First-principles data

- Nd3S4 (I-43d), U: 8, valence: 3: r2SCAN+U, with Nd³⁺ and U = 8 eV highest filled 4f level in r2SCAN+U -8.6 eV, lowest-lying empty 4f level position calculated with r2SCAN + Hubbard U 1.6 eV
- orthorhombic perovskite TbRhO3, U: 5, valence: 3: r2SCAN+U, with Tb³⁺ and U = 5 eV highest filled 4f level in r2SCAN+U -1.9 eV, lowest-lying empty 4f level position calculated with r2SCAN + Hubbard U 4.3 eV
- Gd3RuO7 (Cmcm), U: 5, valence: 3: r2SCAN+U, with Gd³⁺ and U = 5 eV highest filled 4f level in r2SCAN+U -5.1 eV, lowest-lying empty 4f level position calculated with r2SCAN + Hubbard U 6.4 eV